titanium diboride (TiB2) (P6/mmm, #191), Ru in an interstitial position (Ru_i) by r²SCAN -> Bader charge of Ru -0.53 e, magnetic moment of Ru 0.0 μB, relaxation volume 23.7 Å³, shortest Ru-Ti distance 1.97 Å, shortest Ru-B distance 2.02 Å
Mo(110) with one threefold-site O atom per two top-layer Mo atoms (2×1 periodicity), surface Mo atom (bonded to H, O and 10 Mo; 1.2 Å below the adsorbate-free surface's top heavy atom) beside reacted BuSH (split into C4H9S (on Mo) and H (on Mo)), θ = 0.89 nm⁻² by PBEsol ΔSCF on r2SCAN+rVV10 geometries (remark: its lab check passed, but had no case like this; other products may be lower) -> core-level Mo 3d5/2 binding energy (from the Fermi level, calibrated to one measured line) 228.02 eV, core-level Mo 3d5/2 binding-energy shift (relative to the substrate's own line) 0.12 eV
α-cristobalite SiO2(101) with 4.9 Q³ silanols/nm², V atom (bonded to O and 3 Cl, and to O of the surface) of intact adsorbed VOCl3, θ = 0.61 nm⁻² by HSE06 ΔSCF on r2SCAN+rVV10 geometries (remark: not checked against measurements; less sure, as electrons probably drifted into a level that the hole pulls down; less sure for a transition metal in a compound) -> core-level V 2p3/2 binding-energy shift (relative to V bonded to O and 3 Cl in gaseous VOCl3) -0.74 eV
diamond cubic silicon (Fd-3m, #227), O on a lattice site (O_Si), μ_i = μ_i(pure element) for every species by r2SCAN with HSE06 band edges (remark: not checked against measurements) -> formation energy with Fermi level in mid gap -0.46 eV, most stable charge with Fermi level in mid gap 0.00 e
zinc blende Ga0.75Sc0.25N with Gd on 8.33% of the cation sites, stress-free, one quasi-random Ga32Sc12Gd4N48 cell by LDA (remark: not checked against measurements) -> lattice constant a 4.607 Å
gas-phase reaction GaEt3(PMe3) → GaEt3 + PMe3 by a collision-limit estimate on ωB97M(2)//PBE0-D3(BJ) (remark: not checked against measurements) -> log10 of an upper bound on the high-pressure rate constant in s⁻¹ (200 °C) 10.1, log10 of an upper bound on the high-pressure rate constant in s⁻¹ (300 °C) 11.6, log10 of an upper bound on the high-pressure rate constant in s⁻¹ (400 °C) 12.6
a regular Ga-O bond near the interface of amorphous Al2O3 on amorphous InGaZnO4, 2.3 Å into the amorphous InGaZnO4 from interface 1, total charge 0, reaction: among the atoms of Ga-O + HF, a step that breaks Ga-O and O-H and forms O-H by r²SCAN (remark: one path at one site in one model; a more direct path may be much lower; not checked against measurements) -> energy of the transition state relative to the neutral site alone and HF in the gas 0.11 eV
monoclinic HfO2 (P21/c), Al on Hf's site, charge 0, spin 1/2, about C1 symmetry, nucleus: O with 3 Hf at 2.04 to 2.17 Å, 2.74 Å from the atom with the most spin by r2SCAN on HSE06 geometries (remark: a lower, rearranged state exists; in a test radical the isotropic part was over 25% off the all-electron value) -> isotropic ¹⁷O hyperfine coupling a -11.6 MHz, axial ¹⁷O hyperfine coupling b (A∥ = a + 2b) -9.37 MHz
Ta-site V in amorphous Ta4N5, mean across local environments, one per site by r²SCAN (remark: not checked against measurements; a learned potential made the glass; some hops differ from the host atom's; sites were chosen for an easy hop of the host's atom) -> binding energy to a neighbouring Ta vacancy (positive if they attract) -0.28 eV, activation energy of the vacancy hop relative to Ta's own (barrier difference less binding) -0.05 eV
•Ga≡N3 defect near the interface of Si3N4 on polar-face Al0.25Ga0.75N, 0.6 Å into the Al0.25Ga0.75N from interface 1, the metal face, (0001), of Al0.25Ga0.75N against Si3N4, total charge 0, reaction: Ga-H + H′2 → Ga-H′ + HH′ by r²SCAN (remark: one path at one site in one model; the bonds that change differ from those named; not checked against measurements) -> forward barrier 0.95 eV, reverse barrier 0.95 eV, reaction energy (final less initial state) 0.00 eV
pair of neutral Cr and Hf atoms in vacuum, state: lowest found, energy reference: free atoms by scalar-relativistic LDA (remark: not checked against measurements) -> interaction energy (0.7 Å apart) 632.1 eV, interaction energy (0.8 Å apart) 352.3 eV, interaction energy (0.9 Å apart) 199.9 eV
amorphous In-Ga-Zn-O (In:Ga:Zn = 1:3:2), H atom (neighbours In at 1.73 Å (which has 3 O), Zn at 1.91 Å (4 O); nearest O at 2.31 and 2.60 Å) at interstitial H (charge -1; as H on metal; nearest metals In at 1.7 Å, Zn at 1.9 Å, Ga at 2.3 Å, Ga at 2.9 Å and In at 3.3 Å) by r²SCAN (remark: such values missed their lab check, which had only other elements; a learned potential made the glass; usually not the lowest form at this charge) -> quadrupole coupling C_Q of ²H 0.073 MHz, field-gradient asymmetry η 0.21
Ge(110) covered with hydrogen except at the reacting site, band of the rock of SiH3 bonded to Ge (2 modes per cell) at the reacting site after the step SiH4(g) → SiH3* + H* (at two bonded surface atoms (bare Ge and bare Ge)), lateral cell size 1.4 nm² by PBEsol (remark: not checked against measurements; the product may have lower forms) -> infrared intensity (per cell, field normal to the surface) 1.3 km/mol
cleavage of iodine from surface-bound SiCl3I, with SiCl3 and I both staying adsorbed, on tetragonal WSi2(112) terminated by silicon by optB88-vdW//rev-vdW-DF2 (remark: the same calculation in rev-vdW-DF2 missed its lab check) -> activation barrier from the adsorbed reactant 0.32 eV, energy of the transition state relative to the gas-phase reactant -0.31 eV
monoclinic zirconium oxide, Cu-for-Zr substitution (Cu_Zr), charge 0, spin 1/2, about C1 symmetry, nucleus: Zr with 7 O at 2.05 to 2.28 Å, 2.11 Å from the atom with the most spin by PBEsol on HSE06 geometries -> net spin on the atom (in its Voronoi cell) -0.008 electrons
gaseous InH3(NH2Me) by PBE0-D3(BJ) -> dipole moment 4.71 D, HOMO energy -7.28 eV, computed HOMO-LUMO gap 6.54 eV, zero-point energy 222.9 kJ/mol, standard entropy at 298 K 339 J/(mol K), harmonic wavenumber of the strongest infrared band 1754 cm-1